Computed values

When Li3Sc(BO3)2 in P2_1/c (species: CO2 H2O) is calculated with r2SCAN meta-GGA, the energy released on CO2 uptake is 1.41 eV per molecule, the CO2 uptake by weight in the first reaction step is 14.4 %, the energy released on H2O uptake is 0.70 eV per molecule and the H2O uptake by weight in the first reaction step is 58.9 %.